First-principles data

Q: What does CHGNet 0.3.0 (machine-learned potential) give for stannite Cu2ZnGeS4 (I-42m, #121)?
A: The shear modulus (VRH average) is 10.49 GPa, the Young's modulus (Voigt–Reuss–Hill average) is 29.91 GPa, the C11 is 76.07 GPa, the C12 is 62.40 GPa, the C13 is 63.53 GPa and the C33 is 76.55 GPa.